Relaxed structures from a DFT study of the aqueous oxidation of the Si-H bond of Si-H at a corner of a ten-atom cage cut from silicon and capped with H, as on a (111) face (a cluster model of silicon) by peracetic acid with HF; 3 further explicit waters, its parts already together, one-step oxidation

They can include metastable forms and fragments. Learned potentials proposed many of the starting structures.

The reactants' complex (2 C, 1 F, 27 H, 6 O and 10 Si atoms, singlet), relaxed in B3LYP-D4 in a continuum of water:
46
pbc="F F F"
Si -0.101 -0.882 0.421
Si -1.117 -0.9 -1.694
Si -1.075 1.272 -2.581
Si -2.246 2.737 -1.169
Si -1.237 2.745 0.951
Si -1.262 0.576 1.846
Si -3.486 -0.146 2.051
Si -4.516 -0.158 -0.059
H -5.93 -0.616 0.075
Si -3.345 -1.61 -1.484
Si -4.468 2.01 -0.96
O 4.218 0.477 -1.987
O 3.382 -0.669 -2.161
C 3.492 -1.573 -1.163
C 2.7 -2.804 -1.475
O 4.169 -1.386 -0.171
F 2.841 1.708 2.075
O 3.241 -2.451 2.229
O 2.725 2.11 -0.607
O 2.454 -0.222 3.448
H 1.31 -0.439 0.296
H -0.103 -2.255 0.995
H -0.382 -1.826 -2.603
H -1.678 1.284 -3.943
H 0.339 1.73 -2.703
H -2.221 4.114 -1.742
H -1.978 3.669 1.854
H 0.164 3.237 0.842
H -0.612 0.577 3.191
H -3.521 -1.515 2.636
H -4.229 0.762 2.969
H -3.382 -2.994 -0.934
H -3.996 -1.634 -2.823
H -5.222 2.941 -0.074
H -5.129 2.014 -2.295
H 2.656 0.865 2.643
H 1.913 -2.606 -2.214
H 3.396 -3.553 -1.887
H 2.272 -3.202 -0.546
H 3.64 -2.174 1.374
H 3.952 -2.901 2.71
H 2.708 1.899 0.352
H 3.624 1.104 -1.45
H 1.801 2.076 -0.896
H 2.727 -1.075 2.999
H 1.512 -0.316 3.665

The products' complex (2 C, 1 F, 27 H, 6 O and 10 Si atoms, singlet), relaxed in B3LYP-D4 in a continuum of water:
46
pbc="F F F"
Si -0.909 0.895 -4.78
Si -2.442 1.214 -3.032
Si -3.55 -0.809 -2.594
Si -1.992 -2.453 -1.978
Si -0.461 -2.763 -3.73
Si 0.656 -0.748 -4.181
Si 1.818 -0.054 -2.262
Si 0.294 0.261 -0.509
H 2.265 2.17 0.955
Si -1.283 1.899 -1.107
Si -0.837 -1.751 -0.057
O 1.185 0.75 0.835
O -0.173 0.853 3.176
C -0.538 -0.204 3.711
C -1.863 -0.342 4.395
O 0.183 -1.297 3.691
F 3.857 0.431 4.237
O 2.267 2.18 3.838
O 2.458 -1.155 2.462
O 2.77 2.947 1.292
H -1.632 0.471 -6.012
H -0.208 2.175 -5.078
H -3.435 2.259 -3.417
H -4.29 -1.249 -3.809
H -4.54 -0.616 -1.498
H -2.7 -3.736 -1.696
H 0.527 -3.815 -3.359
H -1.18 -3.22 -4.952
H 1.626 -0.949 -5.297
H 2.825 -1.08 -1.872
H 2.54 1.221 -2.534
H -2.24 2.106 0.016
H -0.593 3.194 -1.364
H 0.138 -2.796 0.363
H -1.796 -1.542 1.063
H 0.688 0.835 1.689
H -1.79 -1.009 5.265
H -2.25 0.642 4.685
H -2.563 -0.8 3.675
H 2.254 -0.515 1.748
H 1.406 1.732 3.699
H 3.176 1.203 4.083
H 3.065 -0.675 3.064
H 1.078 -1.193 3.199
H 3.69 2.783 1.034
H 2.497 2.551 2.941
